Computed values

With DFT-r2SCAN, we obtain for monoclinic SrAuGaSe3 in No. 12 a crystal density of 6.21 g cm⁻³ and a cohesive energy of 3.66 eV per atom.

Calculations on monoclinic InSnSb in No. 8 (spin-unpolarized) with r2SCAN+rVV10 yield a crystal density of 5.62 g cm⁻³, a cohesive energy of 3.03 eV per atom and a DOS at the Fermi level of 0.044 per eV per atom.